Calculated properties

DFT-LDA gives damiaoite (PtIn2) (remark: without LO-TO splitting) a top optical phonon of 150 cm⁻¹.
PET-MAD-S 1.6 (machine-learned potential) predicts that Nb6ReAl (Pm-3) (remark: without LO-TO splitting) has a top optical phonon of 274 cm⁻¹.
r2SCAN meta-GGA gives ordered In0.75Ga0.25As (P-4m2) (remark: without LO-TO splitting) a top optical phonon of 247 cm⁻¹.
r2SCAN meta-GGA gives Y2In2GaN5 (R-3m) (-1.5% biaxial strain in the (10-10) plane) (remark: without LO-TO splitting) a top optical phonon of 612 cm⁻¹.